When the aqueous PAA + HF oxidation of the Ge–Si bond of GeH3–SiH3, a SiGe cluster model (microsolvated by 3 additional waters, 1 M etchant with its components preassociated, oxidation in a single step) is calculated with LC-ωPBE-D3(BJ)/SMD//B3LYP-D4 (remark: this method missed its lab check; the change with temperature is unreliable; ωB97M-V's barriers for Ge and SiGe are far above those from measured etch rates), the log10 of the Eyring rate per bond in s⁻¹ (80 °C, 1 mol/L of preassociated etchant) is -9.0. We ran r2SCAN meta-GGA on a Zn atom (neighbours O at 1.90, 1.95 and 2.06 Å; H at 1.66 Å; nearest metal Zn at 2.92 Å; 1.66 Å from the defect) at interstitial H (charge -1; as H on metal; nearest metals Zn at 1.7 Å, Ga at 1.7 Å, Zn at 2.7 Å, Zn at 3.0 Å and Zn at 3.1 Å) in a-Ga-Zn-O (cation ratio Ga:Zn = 1:2) (remark: not checked against measurements; a learned potential made the glass; usually not the lowest form at this charge; without the cell's charged background, about 0.2 eV higher per unit of positive charge; with the core hole its sign may differ) and found that its initial-state Zn 1s binding-energy shift (relative to its element's mean in the defect-free film) is 0.12 eV and its initial-state Zn 1s binding-energy shift (relative to the same atom without the defect) is 0.14 eV. We ran HSE06-D3//r²SCAN+rVV10 on ZrCp(NMe2)3 adsorbed on bare GaAs(110) (coverage 0.74 per nm², intact) (remark: the same calculation in r2SCAN+rVV10 missed its lab check) and found that its adsorption energy (negative if bound) is -1.81 eV. When Ta on Ti's site in rutile TiO2 (P42/mnm) (net spin 0 μB at charge +1 and 1 μB at charge 0) is calculated with HSE06 hybrid DFT (remark: depends on the cell's size; such energies were too low in their lab check), the vertical photoionization energy (electron release from charge 0) is 1.18 eV. When the reaction Ru(EtCp)2* + O* → Ru(cyclo[C(CHCH3)CHCHCHCH])(EtCp)* + OH* on Ru(0001) is calculated with harmonic transition-state theory on optB88-vdW//rev-vdW-DF2 (remark: the same calculation in rev-vdW-DF2 missed its lab check on barriers; an adsorbate's ring lies on the surface, and has nearly left its metal; no saddle, and the path may rise further), the log10 of the backward rate constant in s⁻¹ (300 °C, per site at unit coverages) is -9.4. We ran r2SCAN meta-GGA on a nearest-neighbor C_i–C_i pair in 4H-silicon carbide (4H polytype, charge +1, Cs symmetry, local vibrational mode: the 2nd highest of 4, shared by the defect's C and C) and found that its harmonic wavenumber is 1325 cm-1, its harmonic wavenumber (¹³C in place of ¹²C at both of the defect's C) is 1298 cm-1 and its harmonic wavenumber (¹³C in place of ¹²C at a C 1.43 Å from the defect's C) is 1311 cm-1. We ran r²SCAN-D4//ωB97X-D3(BJ) on the protolytic elimination of CH4 from AlH(CH3)F + HF to form AlHF2 in the gas phase and found that its reaction enthalpy at 298 K is -186.9 kJ/mol. When an F atom (in F5W; bonded to W; F-W 1.85 Å; one of 2 alike) of the adsorbed product of the step WF6 → WF5* + F* on bare (111)-oriented rhodium surface (surface concentration Γ = 1.01 nm⁻²) is calculated with r²SCAN+rVV10 (remark: the product may have lower forms), the height above the adsorbate-free surface's top heavy atom is 3.0 Å. When [Hf(C6H12NO3)(OH)(H2O)2] in aqueous solution (capped octahedral, singlet, ligand bound by 3 alcohol O and 1 amine N; ligand, in any protonation state: triethanolamine) is calculated with ωB97M-V/SMD//B3LYP-D4 with 12 explicit outer waters, the total intrinsic atomic orbital charge on the outer waters is -0.36 e. When HfO2:Y (Pca2₁, 12.5% cation-site substitution, 3.12% of O sites vacant for charge balance) (uniform switching with polar-spacer interchange, (111) film, ε_biax = 0%, one quasirandom Hf28Y4O62 cell) is calculated with r2SCAN meta-GGA (remark: the same calculation in r2SCAN+rVV10 missed its lab check; real films switch at far lower fields), the intrinsic coercive field from the path's steepest slope (forward) is 9.5 MV/cm and the intrinsic coercive field from the path's steepest slope (backward) is 3.4 MV/cm. When a nearest-neighbor Ca_Al–Ga_Al pair in AlN (aluminum nitride) (charge 0, spin 1/2, about C1 symmetry, nucleus: Ga with 4 N at 1.91 to 1.95 Å, part of the defect, 1.95 Å from the atom with the most spin) is calculated with HSE06 hybrid DFT (remark: the isotropic part lacks core polarization), the isotropic ⁶⁹Ga hyperfine coupling a is -96.4 MHz and the axial ⁶⁹Ga hyperfine coupling b (A∥ = a + 2b) is 1.49 MHz. When the dissociation of adsorbed Hf(NH3)F into adsorbed Hf(NH3) and F on the Hf/N-terminated HfN(100) surface is calculated with rev-vdW-DF2 (remark: this method puts whole depositions too far uphill), the reaction energy (each species adsorbed separately) is 0.66 eV. We ran r2SCAN meta-GGA on Zr on Ta's site in amorphous Ta4N (mean over sites) (remark: not checked against measurements; a learned potential made the glass) and found that its substitution energy (against bulk Zr and bulk Ta) is 0.07 eV. When a Ga atom (bonded to 5 O; to 4 O without the defect; 3.05 Å from the defect) at an O vacancy (charge 0; the missing O was bonded to 2 In and 1 Ga; nearest metals Ga at 1.7 Å, In at 1.9 Å, In at 2.4 Å, In at 3.0 Å and Ga at 3.1 Å) in a-In-Ga-O (cation ratio In:Ga = 2:1) is calculated with r2SCAN meta-GGA (remark: such values missed their lab check; a learned potential made the glass), the quadrupole coupling C_Q of ⁷¹Ga is -17.8 MHz and the field-gradient asymmetry η is 0.35. When an In atom (with a share of the trapped electrons; neighbours O at 2.19, 2.20, 2.23, 2.27 and 2.29 Å; nearest metal In at 2.83 Å; 2.08 Å from the defect) at an O vacancy holding one H (charge -1; as H on metal; the missing O was bonded to 2 In and 2 Ga; nearest metals In at 1.8 Å, Ga at 2.0 Å, In at 2.1 Å, Ga at 2.5 Å and Ga at 3.7 Å) in a-In-Ga-O (cation ratio In:Ga = 1:2) is calculated with HSE06 ΔSCF on r²SCAN geometries (remark: not checked against measurements; a learned potential made the glass; metals trap two of the electrons, and in HSE06 such forms are almost never as stable as charge +1; without the cell's charged background, about 0.2 eV higher per unit of positive charge), the core-level In 3d binding-energy shift (relative to its element's mean in the defect-free film) is -0.68 eV. When the band of the Mo-N stretch of N bonded to Mo and three Ti (mixed with the symmetric Ti-N stretch of N bonded to Mo and three Ti; one mode per cell) at the reacting site after the step N-H* + MoO2Cl2 → N-MoO2Cl* + HCl on TiN(111) terminated by a full monolayer of NH on the next-layer N sites (0.9 nm² surface cell) is calculated with r²SCAN+rVV10 (remark: an idealized termination; the product may have lower forms), the mean length of the stretching bonds is 1.864 Å, the Cartesian force constant between the bond's two atoms (along the bond) is 20.6 eV/Å² and the share of the named motion in the band is 61 %.